{"formula": "NaScI3", "sg": "P6322", "xc": "r2SCAN+rVV10", "magnetic moment [Bohr magnetons per atom]": 0.0}